lead zinc oxide PbZn2O3 (Immm, No. 71), at 2.5 GPa
functional: PBEsol+U
calculated electronic band gap: 1.85 eV